First-principles data

Task: estimate the r2SCAN result for CaMg$_4$Hg intermetallic (Cmcm, No. 63).
Answer: net magnetization 0.0 μB/atom

Q: What does r²SCAN+rVV10 give for Rb2AgAs (Cmcm)?
A: The net magnetization is 0.0 μB/atom.

Q: What does r2SCAN give for NaLi$_3$SiO$_4$ (P4$_2$, No. 77)?
A: The net magnetization is 0.0 μB/atom.

Task: estimate the r2SCAN result for MgZrPt$_2$ intermetallic (Fm-3m, No. 225).
Answer: net magnetization 0.0 μB/atom